{"compound": "digallium tetraiodide (GaI2)", "space_group": "C2", "system": "(100) surface, 20.6 Å slab", "method": "DFT-HSE06", "electron affinity χ [eV]": 3.6}
{"compound": "Ga2Al2NP3", "space_group": "R3m", "system": "(11-20) surface, 9.2 Å film", "method": "HISS", "electron affinity χ [eV]": 3.8}
{"compound": "In2Al3P5", "space_group": "C2", "system": "(100) surface, 17.8 Å slab", "method": "PBEsol+D3(BJ)", "electron affinity χ [eV]": 3.5}
{"compound": "In3Al2AsSb4", "space_group": "C2", "system": "(100) surface, 14.9 Å film", "method": "DFT-HSE06", "electron affinity χ [eV]": 3.8}
{"compound": "Sr2FeAuO6", "space_group": "R-3", "system": "(11-20) surface, 5.6 Å slab", "method": "HSEsol", "remark": "not the ground state; doubtful: this k-mesh is coarse for a metal", "electron affinity χ [eV]": 5.4}
{"compound": "Cs2SnCl3Br", "space_group": "I4mm", "system": "(100) surface, 11.0 Å slab", "method": "DFT-r2SCAN", "electron affinity χ [eV]": 2.2}
{"compound": "TbHO2", "space_group": "P21/m", "system": "(010) surface, 7.3 Å slab", "method": "DFT-PBEsol", "electron affinity χ [eV]": 2.4}
{"compound": "Sb2STe2", "space_group": "P2/m", "system": "two-dimensional (2D) nanosheet, number of layers: 2", "method": "rev-vdW-DF2", "electron affinity χ [eV]": 4.9}
{"compound": "CuBSSe", "space_group": "Cc", "system": "(010) surface, 7.2 Å slab", "method": "DFT-HSE06", "electron affinity χ [eV]": 3.6}
{"compound": "MgLa2SnO6", "space_group": "R-3", "system": "(11-20) surface, 11.4 Å slab", "method": "optB88-vdW", "electron affinity χ [eV]": 3.2}
{"compound": "SrMgSe2", "space_group": "R-3m", "system": "(11-20) surface, 10.3 Å slab", "method": "r2SCAN+SOC", "electron affinity χ [eV]": 2.3}
{"compound": "Cd2HgTe3", "system": "(010) film, about 14 Å thick ({110} on the underlying cubic axes), with Se for the outermost Te", "method": "DFT-HSE06", "electron affinity χ [eV]": 4.2}
{"compound": "MgCd2O3", "space_group": "Cc", "system": "(010) surface, 15.6 Å slab", "method": "DFT-r2SCAN", "electron affinity χ [eV]": 4.5}
{"compound": "Ba2MgAsSb", "system": "(100) film, about 10 Å thick (on the ordered crystal's own axes)", "method": "DFT-r2SCAN", "electron affinity χ [eV]": 2.5}
{"compound": "Hf2PtNiSi2", "space_group": "R3m", "system": "(11-20) surface, 4.2 Å slab", "method": "DFT-PBEsol", "electron affinity χ [eV]": 3.9}
{"compound": "lead metastannate (PbSnO3)", "space_group": "R-3c", "system": "(11-20) surface, 11.6 Å slab", "method": "HISS", "electron affinity χ [eV]": 3.6}